DFT results

Hf2Ge [I4/mcm], -0.5% uniaxial strain along [110] by DFT (r2SCAN) → min. optical phonon freq. at Γ (imag. as negative) 92.96 cm⁻¹